crystal; space group; functional; remark; energy relative to the composition-weighted average of In3NP2 and Al3NP2 in their Pm forms [meV per atom]
Al2InNP2; Pm; LDA; doubtful: it includes the strain energy of another functional's geometry; 23.23